harmonic transition-state theory on rev-vdW-DF2 gives Ni(CO)₂* → Ni(CO)* + CO* on Al/Ni-terminated NiAl(110) (remark: this method missed its lab check on barriers) a log10 k_fwd (s⁻¹) at 200 °C of 7.2, a log10 k_fwd (s⁻¹) at 300 °C of 8.2, a log10 k_fwd (s⁻¹) at 400 °C of 8.9 and a log10 of the site-normalized backward rate constant in s⁻¹ at unit coverages, 300 °C of 11.1. HSE predicts that interstitial C in monoclinic Al₇BN₈ [Cm, #8] (chemically ordered alloy) (remark: a lower state may be missing; a further charge may be stable; this method missed its lab check) has an upper limit of the stable charge-state range of 4 e and a lowest stable charge state of -2 e. transition-state theory on optB88-vdW//r²SCAN+rVV10 predicts that the reaction MoOCl4 → MoOCl3* + Cl* at a full inhibitor layer of 3-hexyne (bound by hexyne → C6H9* + ½ H2; 3.4 per nm²) on pristine W(110) (lateral cell area 1.48 nm², under 10 Pa of gas) (remark: not checked against measurements; each molecule is taken to wait as the bound ion; its electronic state is in doubt; the adsorbed precursor is ionized, so this holds only at about one per cell; with estimated vibrations) has an Arrhenius parameter E_a for the rate constant from the adsorbed state at 400 °C of 1.32 eV, a log10 of the rate constant from the adsorbed state in s⁻¹ at 400 °C of 1.9 and a log10 of the site-normalized forward reaction rate in s⁻¹ at 400 °C, treating the reaction as irreversible of 0.7. r²SCAN+rVV10 predicts that Gd-doped layered hexagonal AlN (8.33% of cation sites, layers held flat) (lattice-matched in plane to wurtzite (0001), biaxially strained by +1%, one SQS supercell (Al₄₄Gd₄N₄₈)) has an ECN(Al) of 3.6, a d_mean(Al), bond length of 1.853 Å, an ECN(Gd) of 4.5, a d_mean(Gd), bond length of 2.185 Å, an ECN(N) of 3.4 and a d_mean(N), bond length of 1.857 Å. HSE predicts that wurtzite-structure GaN containing 33.3 at.% magnesium and 16.7 at.% niobium relative to total cations (zero stress, one Ga₂₄Mg₁₆Nb₈N₄₈ special quasirandom structure (SQS)) (remark: not checked against measurements) has a basal-plane static dielectric constant at fixed strain of 10.94 and a static relative permittivity ε_r along c at constant strain of 13.11. HSE06 (partly with r²SCAN force constants) + T-matrix and Boltzmann transport predicts that Ti replacing Ga in β-gallium(III) oxide (direction-averaged, octahedral Ga position, defect charge +1, N_defect = 1 x 10^20 cm^-3, carrier scattering of phonons omitted) (remark: the same calculation in r2SCAN missed its lab check on dopants that give free carriers; the defect's scattering is probably a little low; the change in the bonds probably reaches beyond the atoms calculated) has a lattice thermal conductivity κ_L at 300 K for a boundary mean free path of 20 nm of 5.41 W/m·K, a lattice thermal conductivity κ_L at 300 K for a boundary mean free path of 100 nm of 8.64 W/m·K and a lattice thermal conductivity κ_L at 300 K for a boundary mean free path of 1000 nm of 13.0 W/m·K. ωB97M-V/SMD//B3LYP-D4 gives the cleavage of the Si–O bond by H₃PO₄ in water for the Si(OH)F₂-OSiH₃ cluster model of SiO₂ (3 extra explicit H2O, [etchant] = 1 M, associative pathway) (remark: this method missed its lab check) a ΔE_elec of the product complex vs. separated reactants of -24.0 kJ mol⁻¹. r²SCAN ΔSCF on r²SCAN+rVV10 geometries predicts that a surface N atom (bonded to 3 H and Al; donating 2 H bonds to N, donating an H bond to O; 0.1 Å below the adsorbate-free surface's top heavy atom) beside reacted acetic acid (split into C2H3O2 (with no bond to the surface) and H (on N)) on AlN(0001) slab with a mixed top termination of 75% Al–NH₂ and 25% Al–NH₃ (surface coverage 1.00 nm⁻²) (remark: its lab check passed, but had no case like this; the slab has an unscreened polarization field; other products may be lower) has a relaxation contribution to the N 1s chemical shift with respect to the substrate peak of 1.16 eV. r²SCAN+rVV10 gives tetragonal P42/nmc HfO₂ with Ce substituting 6.25% of the cations (zero stress, one Hf₃₀Ce₂O₆₄ special quasirandom structure (SQS)) an ECN(Ce) of 7.6, a d_mean(Ce), bond length of 2.291 Å, an ECN(Hf) of 6.6, a d_mean(Hf), bond length of 2.142 Å, an ECN(O) of 3.3 and a d_mean(O), bond length of 2.150 Å. transition-state theory on optB88-vdW//r²SCAN+rVV10 predicts that the reaction BuPO3H2 → O2P(OH)Bu* + H* (by O-H scission, opening one of the surface's Si-O bonds; BuPO3H2 = butylphosphonic acid) on amorphous SiO₂ with a methylated surface, used as a model of SiOCH, having 2.8 Si-CH₃ and 1.4 OH per square nanometer (lateral cell area 1.45 nm², under 10 Pa of gas) (remark: r2SCAN+rVV10 missed its lab check on sticking probabilities; a lower path may exist; one patch of a glass that a learned potential made; the product can fall back, so it assumes a further step that takes 1 s; the slab may have a lower form; with estimated vibrations) has a log10 of net reaction events per site per second at 150 °C, disregarding competing reactions of -8.9, a log10 of net reaction events per site per second at 250 °C, disregarding competing reactions of -9.7, a log10 of net reaction events per site per second at 350 °C, disregarding competing reactions of -10.8 and a log10 of net reaction events per site per second at 450 °C, disregarding competing reactions of -11.6. ωB97M(2)//PBE0-D3(BJ) gives the gas-phase reaction Bi(OSiMe3)3 → Bi(OSiMe3)2 + OSiMe3 (remark: not checked against measurements) an enthalpy of bond dissociation at 298 K of 360.9 kJ mol⁻¹. r²SCAN predicts that the H-O pair (Hᵢ–Oᵢ) in monoclinic HfZrO₄ (HZO) [Pc, #7] (polar orthorhombic phase, alternating Hf/Zr (001) layers, charge state +1, O site coordinated by 2 Zr (2.04–2.16 Å) and 1 Hf (2.13 Å)) has a Bader charge of one O atom 3.3 Å from the defect center of -1.34 e, a Bader charge of one O atom 3.7 Å from the defect center of -1.32 e, a Bader charge of one O atom 3.8 Å from the defect center of -1.35 e, a Bader charge of one Zr atom 4.0 Å from the defect center of 2.67 e, a Bader charge of one O atom 4.7 Å from the defect center of -1.34 e and a Bader charge of one O atom 4.9 Å from the defect center of -1.33 e. r²SCAN+rVV10 gives O-vacancy defect near the interface of an amorphous HfO₂ film on amorphous InGaZnO₄ (1.0 Å into the amorphous InGaZnO4 from interface 1, total charge 0, reaction: the O vacancy + H2 → 2 H on its cations) (remark: one path at one site in one model; an end point may not be fully relaxed; not checked against measurements) a forward reaction barrier of 0.95 eV, a reverse energy barrier of 0.51 eV and a reaction energy, ΔE of 0.43 eV. HSE06 (relaxed in HSE06) + transition-state theory with r²SCAN prefactors gives interstitial H in amorphous Ga-Zn oxide (Ga:Zn = 1:2) (mean over sites) (remark: a learned potential made the glass; not checked against measurements) a log10 proton hopping rate [s⁻¹], lowest-E_a jump to a neighboring O, charge +1, 100 °C of 5.9, a log10 proton hopping rate [s⁻¹], lowest-E_a jump to a neighboring O, charge +1, 250 °C of 8.0 and a log10 proton hopping rate [s⁻¹], lowest-E_a jump to a neighboring O, charge +1, 400 °C of 9.1. detailed balance with unit sticking on rev-vdW-DF2 predicts that MeCpH adsorbed on Ir(211) (MeCpH: 1-methylcyclopentadiene) (remark: this method missed its lab check on binding energies) has a lg(k_des/s⁻¹) at T = 200 °C of -16.6, a lg(k_des/s⁻¹) at T = 300 °C of -10.5 and a lg(k_des/s⁻¹) at T = 400 °C of -6.1. r²SCAN on r²SCAN+rVV10 geometries predicts that La on the Hf sublattice at the 180° domain boundary on (010) in polar orthorhombic Hf₀.₅Zr₀.₅O₂ (Pca2_1, No. 29) (cations ordered in alternating (001) layers, Pbca-type wall reversing the tetragonal pattern but keeping polar-layer registry, q = -1 defect on the (0, 0, 0) site of the paraelectric parent cell, one per 53 Å² of wall, switching path with O going through the cation plane) (remark: not checked against measurements; uncorrected for its images' field, which can attract the wall) has a barrier to the wall stepping through the defect in the more favorable direction of 0.808 eV, an energy barrier for the domain wall to step through the defect in the harder direction of 0.890 eV, an E_a for domain-wall motion past the defect (overall, easy direction) of 0.878 eV and a ΔE_barrier for the DW to pass the defect, overall, harder direction of 0.958 eV. HSE06 (partly with r²SCAN force constants) + T-matrix and Boltzmann transport predicts that Sc replacing Al in sapphire (aluminum oxide) (direction-averaged, at a neutral defect density of 1e20 cm^-3) (remark: the same calculation in r2SCAN missed its lab check) has a lattice thermal conductivity κ_L at 300 K for a boundary mean free path of 20 nm of 11.7 W/m·K, a lattice thermal conductivity κ_L at 300 K for a boundary mean free path of 100 nm of 19.0 W/m·K and a lattice thermal conductivity κ_L at 300 K for a boundary mean free path of 1000 nm of 27.9 W/m·K. LAK with a full core hole on r²SCAN geometries gives an O atom (neighbours In at 2.10 Å (which has 5 O), In at 2.18 Å (5 O), In at 2.18 Å (5 O), In at 2.52 Å (6 O)) in amorphous phase of In-Ga-Zn-O with 10:1:1 cation stoichiometry (no defects, quench #3, broadening = 1 eV, energy calibrated to expt. ZnO peak) (remark: not checked against measurements; a learned potential made the glass) an oxygen K-edge photoabsorption cross section at peak 1 of 3 of 1.09 Mb, an O K-edge XANES peak height (absolute cross section, 2nd of 3 peaks) of 0.77 Mb and an absolute height of the 3rd of 3 oxygen K-edge absorption peaks of 0.74 Mb. optB88-vdW//r²SCAN+rVV10 predicts that the reaction OH* + Hacac → acac* + H2O (Hacac = acetylacetone (enol)) on a-Ta₂O₅ with a surface OH coverage of 4.7 per nm² (lateral cell area: 1.27 nm²) (remark: r2SCAN+rVV10 missed its lab check on barriers; one patch of a glass that a learned potential made; the slab has a lower form) has a barrier height measured from the adsorbed state of 0.33 eV and an energy of the transition state with respect to the separated reactants of -1.13 eV. harmonic transition-state theory on optB88-vdW//rev-vdW-DF2 gives the reaction CoCp2* → Co(cyclo[CCHCHCHCH])(Cp)* + H* on Co/Si-terminated CoSi(100) (remark: the same calculation in rev-vdW-DF2 missed its lab check on barriers) a log10 k_fwd (s⁻¹) at 200 °C of 11.0, a log10 k_fwd (s⁻¹) at 300 °C of 11.2, a log10 k_fwd (s⁻¹) at 400 °C of 11.4, a log10 of the site-normalized backward rate constant in s⁻¹ at unit coverages, 300 °C of 2.8 and a log10 of the reaction probability per gas-surface collision at 300 °C of 0.0. RPBE//rev-vdW-DF2 gives the reaction SiI* → I* + Si* on Si-terminated hexagonal MoSi2(10-11) (remark: not checked against measurements; the surface itself rearranges) a surface reaction energy ΔE, each adsorbate in its own cell of -0.12 eV. DD-PBE0 on HSE06 geometries gives interstitial O in cubic Y2O3 [Ia-3] (charge -1, spin 1/2, about C1 symmetry, nucleus: Y with 7 O at 2.26 to 2.38 Å, 2.26 Å from the atom with the most spin, mean of 2 alike) (remark: this charge is never the stable one) a site spin magnetisation (Voronoi-cell integration) of -0.007 electrons. r²SCAN-D4//ωB97X-D3(BJ) gives the gas-phase EI fragmentation pathway CHCl₃ + e⁻ → CCl₃ + H⁺ + 2e⁻ a thermodynamic threshold (T = 0 K) of 17.29 eV. r²SCAN+rVV10 predicts that a surface Ru atom (bonded to H, 6 Al and 4 Ru, and to S of the adsorbate; 0.2 Å above the adsorbate-free surface's top heavy atom) beside reacted MeSH (split into CH3S (on Ru) and H (on Ru)) on bare, unpassivated (110) RuAl (surface coverage 1.00 nm⁻²) (remark: other products may be lower) has an internuclear distance of the ruthenium-hydrogen bond of 1.78 Å, a minimum Ru–Al bond length of 2.61 Å, a maximum Ru–Al bond length of 2.74 Å, a minimum bond distance r_min(Ru–Ru) of 2.95 Å, a maximum Ru–Ru bond length of 3.11 Å and a surface–adsorbate Ru–S bond length of 2.31 Å. r²SCAN-D4//ωB97X-D3(BJ) gives the gas-phase dissociative electron attachment e⁻ + Ir(MeCp)(CO) → Ir(CO)⁻ + MeCp (remark: not checked against measurements; a ground state's spin is unsure) a thermodynamic threshold (T = 0 K) of 1.93 eV. LDA gives O-deficient orthorhombic Pca2_1 HfO₂ with uncompensated vacancies on 1.56% of the O sites ((001) film at +2% biaxial strain, Hf32O63 cell, uniform polarization reversal with the polar and spacer layers swapping roles) (remark: the same calculation in r2SCAN+rVV10 missed its lab check; real films switch at far lower fields) an intrinsic coercive field from the maximum slope of the switching path, forward of 33.2 MV/cm and an intrinsic coercive field from the maximum slope of the switching path, backward of 27.5 MV/cm. r²SCAN+rVV10 gives an m-ZrO₂ (110) slab in vacuum (P21/c, 7 cation layers) (bare surfaces) (remark: not checked against measurements) an effective coordination number CN_eff for cation plane 1, starting from the termination with the higher vacuum level of 4.5, an effective coordination number CN_eff for cation plane 2, starting from the termination with the higher vacuum level of 6.6, an effective coordination number CN_eff for cation plane 3, starting from the termination with the higher vacuum level of 6.7, an effective coordination number CN_eff for cation plane 4, starting from the termination with the higher vacuum level of 6.6, an effective coordination number CN_eff for cation plane 5, starting from the termination with the higher vacuum level of 6.7 and an effective coordination number CN_eff for cation plane 6, starting from the termination with the higher vacuum level of 6.5. RPBE-D3//r²SCAN+rVV10 gives CH₂F₂ on bare TiO₂ anatase (101) (coverage 0.86 × 10¹⁴ cm⁻², molecular state) (remark: not checked against measurements) an adsorption energy, defined as E(adsorbate/surface) − E(surface) − E(free adsorbate) of -0.36 eV. optB88-vdW//rev-vdW-DF2 gives the conversion of adsorbed Cp to adsorbed CHCHCHCHCH on Mo(110) (remark: the same calculation in rev-vdW-DF2 missed its lab check) a forward activation barrier from the adsorbed reactant of 0.66 eV. r²SCAN-D4//ωB97X-D3(BJ) gives the reactant complex for gas-phase abstraction from CrO₂Cl₂ by atomic hydrogen to give CrO₂Cl and HCl (2S+1 = 2) (remark: not checked against measurements) an enthalpy minus the summed enthalpies of the isolated reactants, all at 298 K of -1.0 kJ mol⁻¹. ωB97M-V//ωB97X-D3(BJ) predicts that gaseous TeHCl (name: chlorohydridotellurium) has a Te 5p character of the excess-electron orbital in the relaxed anion of 67 %, a Cl 3p character of the excess-electron orbital in the relaxed anion of 29 % and a root-mean-square radius of the excess electron's orbital at the optimized anion geometry of 2.1 Å. B3LYP-D4/C-PCM with no outer waters gives aqueous [Al(H3SiO4)(OH)(H2O)4]⁺ (octahedral, singlet, ligand bound by 1 O, protonated at O ×3; ligand, in any protonation state: silicate) an internuclear distance between the most positively charged H and the O bonded to it of 0.971 Å, a zero-point vibrational energy of 427.2 kJ mol⁻¹ and an Al coordination number of 6.